Simulation summary

Task: estimate the PBEsol on r2SCAN geometries result for Cu impurity in Mo₃Si (trimolybdenum silicide) in Pm3̄n, #223 (rich limits set by the pure elements or spontaneous vacancies, ignoring other compounds) (remark: the same calculation in r2SCAN missed its lab check; this route is in doubt).
Answer: Q (V_Mo mechanism, equilibrium, Mo-rich, from the most stable site) 5.86 eV and equilibrium activation energy Q for diffusion via Mo vacancies in the Si-rich limit, measured from its lowest-energy site 3.53 eV

Task: estimate the RPBE on r2SCAN geometries result for Fe impurity in Mo₂C (molybdenum hemicarbide) in Pbcn, #60 (rich limits set by the pure elements or spontaneous vacancies, ignoring other compounds) (remark: the same calculation in r2SCAN missed its lab check).
Answer: Q (V_Mo mechanism, equilibrium, Mo-rich, from the most stable site) 4.86 eV and equilibrium activation energy Q for diffusion via Mo vacancies in the C-rich limit, measured from its lowest-energy site 4.58 eV